First-principles data

According to transition-state theory on RPBE//r2SCAN+rVV10, the reaction N-AlEt2* + NH3 → N-AlEt(NH2)* + C2H6 (co-reactant's ligand exchange; following N-H* + AlEt3 → N-AlEt2* + C2H6; the grafted Al is bonded to one N and one NH2 of the surface) on AlN(10-10) fully covered by NH2 on the top Al sites and H on the top N sites, one per site (lateral cell area of 0.93 nm²) (remark: r2SCAN+rVV10 missed its lab check on barriers; a higher saddle may lie on the way) has a log10 of the reaction rate per free site in s⁻¹ from the gas at 1 Torr and 100 °C of -11.8, a log10 of the reaction rate per free site in s⁻¹ from the gas at 1 Torr and 200 °C of -8.8, a log10 of the reaction rate per free site in s⁻¹ from the gas at 1 Torr and 300 °C of -6.9 and a log10 of the reaction rate per free site in s⁻¹ from the gas at 1 Torr and 400 °C of -5.5.

At the transition-state theory on RPBE//r2SCAN+rVV10 level, the etch step Cl2(g) → Cl (held as an anion, near the surface but with no covalent bond to it) + Cl (on the site's own Si and its neighbour Ge), with the surface's Si-Ge (the named bond) parted (the first reaction of Cl2 near the Si-Ge dimer bond of (*Ge)2(*GeCl)SiCl; Ge in place of three of the site's Si neighbours) on mono-Cl-terminated Si(100)-(2×1) (one Cl bonded to each dimer atom) (A = 1.18 nm² per surface cell) (remark: r2SCAN+rVV10 missed its lab check on barriers; another bond may react more easily) shows a log10 of the reaction rate per free site (s⁻¹) from the gas at 1 Torr and 25 °C of -18.7, a log10 of the reaction rate per free site (s⁻¹) from the gas at 1 Torr and 250 °C of -9.6 and a log10 of the reaction rate per free site (s⁻¹) from the gas at 1 Torr and 600 °C of -4.6.

At the transition-state theory on rev-vdW-DF2//r2SCAN+rVV10 level, the reaction O-H* + SiMe3Cl → O-SiMe3* + HCl (first ligand exchange) on amorphous SiO2 with 4.1 OH per nm² (1.45 nm² cell) (remark: r2SCAN+rVV10 missed its lab check on barriers; one patch of a glass that a learned potential made; the reference surface relaxed to a lower form) shows a log10 of the reaction rate per free site in s⁻¹ from the gas at 1 Torr and 100 °C of -7.4, a log10 of the reaction rate per free site in s⁻¹ from the gas at 1 Torr and 200 °C of -5.9, a log10 of the reaction rate per free site in s⁻¹ from the gas at 1 Torr and 300 °C of -4.8, a log10 of the reaction rate per free site in s⁻¹ from the gas at 1 Torr and 400 °C of -4.0, a log10(k/s⁻¹) from the adsorbed state at 100 °C of -6.0 and a log10(k/s⁻¹) from the adsorbed state at 200 °C of -2.4.

According to transition-state theory on RPBE//r2SCAN+rVV10, the etch step *Si + *NH2 + HCl(g) → *Si-Cl + NH3(g) (HCl turning NH2 into NH3; once the site has reacted with 2 HCl) on bare β-Si3N4(0001) (1.50 nm² cell) (remark: not checked against measurements; the products lie above the transition state; the surface is metastable, as it has a lower form) has a log10 of the reaction rate per free site in s⁻¹ from the gas phase at 1 Torr and 250 °C of -1.9 and a log10 of the reaction rate per free site in s⁻¹ from the gas phase at 1 Torr and 600 °C of 0.1.

According to transition-state theory on RPBE//r2SCAN+rVV10, the reaction SiH4(g) → SiH3* + H* (dissociative adsorption; SiH3 goes to the Ge atom and H to the Si atom) at two bonded surface atoms (bare Si and bare Ge) on Si(110) surface with all other surface sites capped by H (lateral cell area of 1.25 nm²) (remark: r2SCAN+rVV10 missed its lab check on barriers) has a log10 of the reaction rate per free site in s⁻¹ from the gas at 1 Torr and 400 °C of -2.6, a log10 of the reaction rate per free site in s⁻¹ from the gas at 1 Torr and 600 °C of -1.4, a log10 of the reaction rate per free site in s⁻¹ from the gas at 1 Torr and 800 °C of -0.6 and a log10 of the reaction rate per free site in s⁻¹ from the gas at 1 Torr and 1000 °C of 0.0.

At the transition-state theory on r2SCAN+rVV10 level, the reaction NH3(g) → NH2* + H* (dissociative adsorption) at two bonded surface atoms (bare Ge and bare Ge) on Ge(110) surface with all other surface sites capped by H (lateral cell area of 1.36 nm²) (remark: this method missed its lab check on barriers) shows a log10 of the reaction rate per free site in s⁻¹ from the gas at 1 Torr and 300 °C of -0.1, a log10 of the reaction rate per free site in s⁻¹ from the gas at 1 Torr and 400 °C of 0.2, a log10 of the reaction rate per free site in s⁻¹ from the gas at 1 Torr and 500 °C of 0.5, a log10(k/s⁻¹) from the adsorbed state at 300 °C of 1.0, a log10(k/s⁻¹) from the adsorbed state at 400 °C of 2.7 and a log10(k/s⁻¹) from the adsorbed state at 500 °C of 4.0.

According to transition-state theory on rev-vdW-DF2//r2SCAN+rVV10, the etch step *In + *OH + HCl(g) → *In-Cl + H2O(g) (HCl turning OH into H2O, with its Cl going to In; once the site has reacted with 1 HCl) on bare a-InGaZnO4 slab (A = 1.16 nm² per surface cell) (remark: not checked against measurements; one patch of a glass that a learned potential made; the products lie above the transition state; the reference surface relaxed to a lower form) has a log10 of the reaction rate per free site (s⁻¹) from the gas at 1 Torr and 250 °C of 4.9, a log10 of the reaction rate per free site (s⁻¹) from the gas at 1 Torr and 600 °C of 3.9, a log10(k/s⁻¹) from the adsorbed state at 25 °C of 7.2, a log10(k/s⁻¹) from the adsorbed state at 250 °C of 9.4 and a log10(k/s⁻¹) from the adsorbed state at 600 °C of 10.6.

According to transition-state theory on r2SCAN+rVV10, the reaction SiF4(g) → SiF3* + F* (dissociative adsorption) at two neighbouring atoms of a step's edge (bare C and bare C) on otherwise H-covered 4H-SiC(0001) with bilayer steps (2.62 nm² cell) (remark: this method missed its lab check on barriers; a barrierless path may exist; a spin crossing wasn't calculated) has a log10 of the reaction rate per free site in s⁻¹ from the gas at 1 Torr and 1100 °C of -1.9, a log10 of the reaction rate per free site in s⁻¹ from the gas at 1 Torr and 1350 °C of -1.1 and a log10 of the reaction rate per free site in s⁻¹ from the gas at 1 Torr and 1600 °C of -0.5.

According to transition-state theory on RPBE//r2SCAN+rVV10, the ligand transfer F* + TiCl4 → Cl* + TiFCl3, which hands Cl to a top Hf atom (originally bonded to 6 F) on (100) facet of HfF4 (A = 1.52 nm² per surface cell) (remark: r2SCAN+rVV10 missed its lab check on barriers; a higher saddle may lie on the way; a lower path may exist; the products lie above the transition state; the saddle may be that of another motion) has a log10 of the reaction rate per free site (s⁻¹) from the gas at 1 Torr and 150 °C of -12.3, a log10 of the reaction rate per free site (s⁻¹) from the gas at 1 Torr and 250 °C of -10.0 and a log10 of the reaction rate per free site (s⁻¹) from the gas at 1 Torr and 350 °C of -8.3.

At the transition-state theory on rev-vdW-DF2//r2SCAN+rVV10 level, the reaction N-H* + MoO2Cl2 → N-MoO2Cl* + HCl (first ligand exchange) on aminated monoclinic HfO2(001), with 3.8 bridging NH2 and 3.8 bridging OH per nm² (1.06 nm² cell) (remark: r2SCAN+rVV10 missed its lab check on barriers; a higher saddle may lie on the way; a lower path may exist; the products lie above the transition state) shows a log10 of the reaction rate per free site in s⁻¹ from the gas at 1 Torr and 300 °C of 1.8, a log10 of the reaction rate per free site in s⁻¹ from the gas at 1 Torr and 400 °C of 1.6, a log10(k/s⁻¹) from the adsorbed state at 100 °C of -4.3, a log10(k/s⁻¹) from the adsorbed state at 200 °C of -0.5, a log10(k/s⁻¹) from the adsorbed state at 300 °C of 2.0 and a log10(k/s⁻¹) from the adsorbed state at 400 °C of 3.7.

According to transition-state theory on HSE06-D3(BJ)//r2SCAN+rVV10, the ligand transfer F* + Hhfac → hfac* + HF, which hands hfac to a top Al atom (originally bonded to 2 O and 2 F) on a-Al2O3 with 7.2 F/nm² (A = 1.11 nm² per surface cell) (remark: r2SCAN+rVV10 missed its lab check on barriers; a lower path may exist; one patch of a glass that a learned potential made; the barrier may be largely the molecule's release from another site; the surface is metastable, as it has a lower form) has a log10 of the reaction rate per free site (s⁻¹) from the gas at 1 Torr and 250 °C of -1.2, a log10 of the reaction rate per free site (s⁻¹) from the gas at 1 Torr and 350 °C of -1.1, a log10(k/s⁻¹) from the adsorbed state at 150 °C of -1.6, a log10(k/s⁻¹) from the adsorbed state at 250 °C of 1.1 and a log10(k/s⁻¹) from the adsorbed state at 350 °C of 3.0.